First-principles data

Task: estimate the LDA result for GeO7SiY2 (Cm) (remark: doubtful: it includes the strain energy of another functional's geometry).
Answer: mixing enthalpy with respect to C2/m Y2Si2O7 and C2/m Y2Ge2O7 5.643 meV/atom